| Compound | System | Method | Remark | Binding energy of H relative to interstitial H at 6.9 Å into the amorphous InGaZn4O7, positive for bound, E_F at the a-InGaZn4O7 VBM [eV] | Binding energy of H relative to interstitial H at 6.9 Å into the amorphous InGaZn4O7, positive for bound, E_F at the a-InGaZn4O7 midgap [eV] | Binding energy relative to interstitial H 6.9 Å into amorphous InGaZn4O7, bound positive, Fermi level at the amorphous InGaZn4O7 conduction band edge [eV] |
|---|---|---|---|---|---|---|
| Mg_Zn + H near the interface of amorphous Al2O3 on amorphous InGaZn4O7 | z = 2.4 Å into amorphous InGaZn4O7, with z = 0 at interface 1 | DFT-r2SCAN | one site in one model; not checked against measurements | -0.16 | -0.16 | -0.16 |